Simulation summary

GGA-PBEsol predicts that Cu2CoSiO5 (C2/m) (remark: doubtful) has an E_f of -1.30 eV atom⁻¹. r²SCAN gives neutral V_Mo (next to 6 Se) in W2Mo2SSe7 (P3m1) (36-atom cell) (remark: doubtful: the moment doesn't fit the electron count, so bands are partly filled on this k-mesh) a total magnetization of the cell of 0.747 μ_B and a maximum spin magnetic moment on a single atom of 0.119 μ_B. r2SCAN+SOC gives Ag3Sn (I4/mmm) a near-Fermi-level density of states (DOS, window half-width ≈ 0.4 eV) of 0.267 states/eV per atom. r2SCAN+SOC predicts that Ga_In in Y4InS2 (P21/m) (1 in 4) (remark: doubtful: it includes the strain energy of another functional's geometry) has a ΔE_sub of -0.04 eV. SevenNet-l3i5 (machine-learned potential) gives a (010)-oriented surface of PdAu6In2 (C2/m) (8.2 Å film) a surface energy γ of 0.74 J/m2. TM predicts that the (001) surface of ScBiO3 (P21/c) (7.5 Å film) (remark: doubtful: it includes the strain energy of another functional's geometry) has a surface energy γ of 0.62 J/m2. PET-OMat-S (machine-learned potential) gives neutral Ni_Fe in FePd2Ni5 (Pbam) (32-atom cell, from the pure elements) an E_f of 0.36 eV. SevenNet-l3i5 (machine-learned potential) gives In2Ga2STe3 (R3m) an average volume per atom of 26.8 Å^3/atom. HSE predicts that Ba2AgGa4Ge3 (P-4m2) has a near-Fermi-level density of states (DOS, window half-width ≈ 0.4 eV) of 0.288 states/eV per atom. GGA-PBEsol gives Ag substituting for Hg (next to 2 Se and 2 Te) in CdHg2SeTe2 (C2) (1 in 10) a lattice parameter along the a axis of 6.357 Å, a lattice constant b of 19.01 Å, a c-axis lattice parameter of 4.483 Å, a mean dopant-site bond length (CN = 4) of 2.664 Å and a volume change per atom of -1.119 %. r²SCAN gives HfGe3Si2N8 (R3m) a lattice parameter along the a axis of 5.841 Å and a c-axis lattice parameter of 14.19 Å. GGA-PBEsol gives Cu substituting for Rh (next to 12 Rh) in YRh7 (Fm-3m) (1 in 28) a ΔE_sub of 0.76 eV. LDA predicts that Sn_P (site 2 of 2) in In5P3As2 (C2/m) (1 in 9) has a near-Fermi-level density of states (DOS, window half-width ≈ 0.4 eV) of 0.467 states/eV per atom. LDA gives Nb_Ag in alpha′-Ag3In (1 in 24) a near-Fermi-level density of states (DOS, window half-width ≈ 0.4 eV) of 0.333 states/eV per atom. r²SCAN predicts that a (11-20)-oriented surface of AlSnS2 (R-3m) (3.5 Å film) has a surface energy γ of 0.27 J/m2. r²SCAN predicts that a (010)-oriented surface of InGaS2 (P21/m) (7.3 Å film) has a VBM depth below vacuum of 5.39 eV. MACE-MPA-0 (machine-learned potential) predicts that a (0001)-oriented surface of Ce3Rh2 (R-3) (10.6 Å film) has a surface energy γ of 0.86 J/m2. r2SCAN+SOC gives Hf_Ta (site 1 of 3) in Ta6MoC7 (C2/m) (1 in 18) (remark: doubtful: it includes the strain energy of another functional's geometry) a ΔE_sub of -0.93 eV. vdW-DF-cx gives a (001)-oriented surface of Ca4In2O (I41/amd) (20.5 Å film) an electron work function of 2.62 eV. GGA-PBEsol predicts that C substituting for N in LaPdGeN (P4/nmm) (1 in 8) has a ΔE_sub of 2.29 eV. HSE predicts that neutral S_Se in Na2Ga2O2SSe (Pm) (32-atom cell) has a mean outward displacement of first-shell atoms from the defect site of -0.043 Å and a maximum host-atom displacement of 0.074 Å. SevenNet-l3i5 (machine-learned potential) gives Sn_Ga in Ba5InGa2 (Fmmm) (1 in 8) a ΔE_sub of -0.78 eV. r²SCAN predicts that K3WS4 (I-43m) has an E_f of -1.14 eV atom⁻¹. HSE gives Cd6S2Se3Te (P31m) an average volume per atom of 28.7 Å^3/atom. PET-OMat-S (machine-learned potential) predicts that a neutral K vacancy in KMg2Cd2As3 (R-3m) (32-atom cell, from the pure elements) has an E_f of 1.95 eV. r2SCAN+SOC gives the (10-10) surface of Hf3C2N (P-3m1) (11.2 Å film) an electron work function of 4.44 eV. r²SCAN predicts that a neutral O vacancy (6-fold site) in MgCuO2 (Cmme) (32-atom cell, from the pure elements) has an E_f of 4.17 eV. r2SCAN+SOC gives neutral V_Nb (site 2 of 3) in Nb10Si7 (P-31m) (34-atom cell, Nb-rich) an E_f of 2.42 eV. GGA-PBEsol gives neutral V_Ni (next to 4 Fe, 4 Ni and 4 Pt) in Fe3Pt2Ni3 (Pmmm) (32-atom cell) a near-Fermi-level density of states (DOS, window half-width ≈ 0.4 eV) of 0.866 states/eV per atom, an electron spin polarization in an energy window around EF of -32.76 % and a maximum spin magnetic moment on a single atom of 3.024 μ_B. r²SCAN gives neutral V_Cd in CdI3 (C2) (32-atom cell) a mean outward displacement of first-shell atoms from the defect site of -0.288 Å and a maximum host-atom displacement of 1.718 Å. r²SCAN gives Mg7AlPt4 (Imma) (far pair) a shortest Al–Al distance of 4.470 Å. HSE gives Ge substituting for Ti in NiAs-type TiSe (P63/mmc) (1 in 18) a ΔE_sub of 3.75 eV.